DFT results

When a Hf atom (bonded to 6 O at 1.97 to 2.73 Å; 2.1 Å from the defect's centre; 4.8 Å into the amorphous HfO2 from the interface) at an O vacancy (charge +1; spin moment 1 μB; 5.5 Å into the amorphous HfO2 from the interface) in a stack of amorphous HfO2 on amorphous SiO2 is calculated with DFT-HSE06 (remark: one small model of the interface), the ground-state intrinsic atomic orbital (IAO) charge on the hafnium atom is 1.38 e.
When a Hf atom (bonded to 5 O at 1.91 to 2.16 Å; 1.8 Å into the amorphous HfO2 from the SiO2/HfO2 interface nearest the channel's lower face) in a stack of HfO2/SiO2/(110) Si heterostructure is calculated with DFT-HSE06 (remark: one small model of the interface), the ground-state intrinsic atomic orbital (IAO) charge on the hafnium atom is 1.69 e.
When a Hf atom (bonded to 7 O at 2.02 to 2.64 Å; 0.8 Å into the amorphous HfO2 from the interface) in a stack of amorphous HfO2 on amorphous InGa3Zn2O8 is calculated with DFT-HSE06 (remark: one small model of the interface), the ground-state intrinsic atomic orbital (IAO) charge on the hafnium atom is 1.55 e.
We ran DFT-HSE06 on a Hf atom (bonded to 7 O at 2.04 to 2.61 Å; 3.4 Å into the amorphous HfO2 from the interface) in a stack of amorphous HfO2 on amorphous Al2O3 (remark: one small model of the interface) and found that its ground-state intrinsic atomic orbital (IAO) charge on the hafnium atom is 1.53 e.